DFT results

rVV10 gives Zr2PbGeS6Se2 (Cm) ((100)-plane biaxial strain: +0.5%) an atomic volume of 24 Å^3/atom.
GAM gives AgCuAl2 (I-4m2) an atomic volume of 15 Å^3/atom.
SevenNet-0 (machine-learned potential) gives titanium orthosilicate (I41/a) an atomic volume of 9 Å^3/atom.
r²SCAN+rVV10 gives MgScPdSn (F-43m) an atomic volume of 19 Å^3/atom.
hybrid DFT (HSE06) predicts that LuCoPO (P4/nmm) has an atomic volume of 14 Å^3/atom.
MACE-MPA-0 (machine-learned potential) predicts that Ca2IrInN (P4/mmm) has an atomic volume of 21 Å^3/atom.
MACE-MPA-0 (machine-learned potential) predicts that CdHg2In3Sb3S3 (Cm) has an atomic volume of 32 Å^3/atom.
DFT (r2SCAN) predicts that Mo2RhIr (Pmmm) has an atomic volume of 15 Å^3/atom.
SOGGA gives ZrRhPdAu (Pmmm) (+1.6% axial strain in the [010] direction) an atomic volume of 16 Å^3/atom.
MS-PBEl gives GaAl2N3 (P3m1) ((0001)-plane biaxial strain: -1%) an atomic volume of 11 Å^3/atom.
DFT (r2SCAN) gives TiAgB (Cmcm) ((100)-plane biaxial strain: -1.2%) an atomic volume of 12 Å^3/atom.
hybrid DFT (HSE06) gives zinc metastannate (Amm2) an atomic volume of 17 Å^3/atom.
DFT (r2SCAN) gives CuAgHgGeSe3Te (P1) an atomic volume of 26 Å^3/atom.
DFT (r2SCAN) gives Ca2ZnO3 (P-3m1) an atomic volume of 12 Å^3/atom.
DFT (r2SCAN) predicts that ordered Sr0.5Ca0.5HfN2 (P4mm) has an atomic volume of 16 Å^3/atom.
DFT (r2SCAN) predicts that BaCaBeSb2 (Cmc21) (at 1.5 GPa) has an atomic volume of 29 Å^3/atom.
DFT-PBEsol predicts that La4Cu2O (I4/mmm) has an atomic volume of 25 Å^3/atom.
PET-MAD-S 1.6 (machine-learned potential) predicts that ordered InP0.6As0.2Sb0.2 (Cm) ((001)-plane biaxial strain: +2.25%) has an atomic volume of 29 Å^3/atom.
PBEsol+D3 gives GaAl3P2Sb2 (R3m) an atomic volume of 25 Å^3/atom.
DFT-PBEsol gives Mg5ZrPd3Zn3 (Imm2) an atomic volume of 17 Å^3/atom.
vdW-DF3-opt2 predicts that Cu3VS3Se (R3m) has an atomic volume of 19 Å^3/atom.
HSE03 predicts that ScAgGa (Imm2) has an atomic volume of 19 Å^3/atom.
r²SCAN+rVV10 predicts that Si2S3 (R-3m) has an atomic volume of 17 Å^3/atom.
DFT (r2SCAN) gives In4SSe (C2/m) (+2% biaxial strain in the (001) plane) an atomic volume of 27 Å^3/atom.
DFT-PBEsol predicts that KClF (I4/mmm) has an atomic volume of 21 Å^3/atom.
DFT-PBEsol gives K2ThSnSeS3 (Pm) an atomic volume of 28 Å^3/atom.
HISS gives ZrNb2WP4 (Pmm2) an atomic volume of 16 Å^3/atom.
hybrid DFT (HSE06) predicts that CaMgPtGe2 (I-4m2) has an atomic volume of 19 Å^3/atom.
PET-OMat-S+D3(BJ) (machine-learned potential) gives ordered Mg0.25Hg0.125Zn0.625Te (P3m1) an atomic volume of 30 Å^3/atom.
r²SCAN+D3(BJ)-ATM+SOC gives AgAuN4Te2 (P-1) (+0.75% axial strain in the [010] direction) an atomic volume of 27 Å^3/atom.
Stillinger-Weber (force field) predicts that CdZn2S2Te (P3m1) has an atomic volume of 24 Å^3/atom.
SevenNet-l3i5+D3(BJ) (machine-learned potential) predicts that ordered Ta0.5Nb0.5OBr2I (Cm) has an atomic volume of 27 Å^3/atom.